Calculated properties

We ran PBE+U on Ag2CdV2O7 in P-421m and found that its V/N is 17.0 Å3/atom. When a nanosheet of BiAsS3 is calculated with PBE, the CBM depth below vacuum is 5.14 eV.